Simulation summary

Cs3BiS3 (#198) / r2SCAN+rVV10 / formation enthalpy: -1.2 eV atom⁻¹